Simulation summary

* Ti2Te [Cmcm]: r2SCAN meta-GGA E_form -0.45 eV per atom
* Zr3ZnGa3 [C2/m]: r2SCAN meta-GGA E_form -0.64 eV per atom
* HfIr₂ [C2/m]: r2SCAN meta-GGA E_form -0.86 eV per atom
* LiTlMnCl4 [P21/m]: r²SCAN+U+rVV10 E_form -1.56 eV per atom
* Tl3Pr3HfS8 [R-3m]: r²SCAN+rVV10 E_form -1.67 eV per atom
* MgZrRuIr [F4̄3m]: r2SCAN meta-GGA E_form -0.61 eV per atom
* SrCd2 [Imma]: r2SCAN meta-GGA E_form -0.38 eV per atom
* Sr₃PtGa₁₀O₂₀ [C2/m]: r2SCAN meta-GGA E_form -2.21 eV per atom
* HfZrTiPd4P4 [Pm]: r2SCAN meta-GGA E_form -0.99 eV per atom
* Gd₃YC₂Te₂ [P3m1]: r2SCAN meta-GGA E_form -1.02 eV per atom
* CaAuIn [P6̄2m]: r2SCAN meta-GGA E_form -0.76 eV per atom
* Ba₃Sr₃AgZn₂ [P6̄2m]: r2SCAN meta-GGA E_form -0.09 eV per atom
* Pd₄Au₃Bi₂ [C2/m]: r2SCAN meta-GGA E_form -0.14 eV per atom
* LiAgTcF₆ [P3̄1c]: r2SCAN meta-GGA E_form -2.37 eV per atom
* Pt2MnGa [P4/mmm]: r2SCAN meta-GGA E_form -0.71 eV per atom
* Na₄BaP₂ [R3̄m]: r²SCAN+rVV10 E_form -0.67 eV per atom
* K8Br5Cl3 [R-3m]: r²SCAN+rVV10 E_form -2.09 eV per atom
* K₃Bi₃USe₈ [R3̄m]: r²SCAN+rVV10 E_form -1.04 eV per atom
* CaYPd₅Si₂ [P4/mmm]: r2SCAN meta-GGA E_form -0.86 eV per atom
* MgCu₂P₂ [P3̄m1]: r2SCAN meta-GGA E_form -0.27 eV per atom
* Ga₂Te₂S [Imm2]: r²SCAN+rVV10 E_form -0.50 eV per atom
* Ca₃Pd₃Zn₂ [Cmcm]: r2SCAN meta-GGA E_form -0.64 eV per atom
* K₃Mg₂PaO₆ [C2/m]: r2SCAN meta-GGA E_form -2.70 eV per atom
* TlCu₂ZrF₈ [C2/m]: r2SCAN meta-GGA E_form -2.61 eV per atom